First-principles data

[rev-vdW-DF2 on r2SCAN+rVV10 geometries] one Sn atom on free-standing 1L 1H-MoS2 with a 21.8°-misoriented 5-7 tilt boundary with S-S bonds (remark: not checked against measurements; the top is a crossing of two electronic states; assumes that the spin changes freely): Eb for penetration through the sheet, from the landing site = 1.85 eV
[PBE0-D3(BJ)/SMD//B3LYP-D4] Si-Si bond cleavage in Si(SiH3)2(OH)-SiH3 (a cluster model of silicon) by HF2⁻ in aqueous solution, 6 further explicit waters, etchant at 1 mol/L, associative path (remark: this method missed its lab check; the change with temperature is unreliable): log10 of the Eyring rate constant per bond (s⁻¹) at 80 °C and 1 M etchant = -1.5
[PBE0-D3(BJ)/SMD//B3LYP-D4 with no outer waters] [Fe(H2O)6]³⁺ + C2H8N2 ⇌ [Fe(C2H9N2)(OH)(H2O)4]³⁺ + H2O in water, ligand, in any protonation state: ethylenediamine (remark: the same calculation in ωB97M-V/SMD missed its lab check; the method's mean absolute error on like measurements is 8.8 log units): decadic logarithm of the complexation constant at 25 °C = 20.8
[RPBE ΔSCF on r2SCAN+rVV10 geometries] Mo(110)-(2×1)-O (θ = 1/2, 3-fold hollow sites), surface Mo atom (bonded to 2 O and 10 Mo, and to Cl of the adsorbate; 1.1 Å below the adsorbate-free surface's top heavy atom) beside reacted SiMe3Cl (split into C3H9Si (on O) and Cl (on Mo)), coverage 0.89 per nm² (remark: its lab check passed, but had no case like this; other products may be lower): Mo 3d5/2 binding energy (referenced to the Fermi level, calibrated to one measured line) = 228.27 eV, EB(Mo 3d5/2) − EB(substrate Mo 3d5/2) = 0.37 eV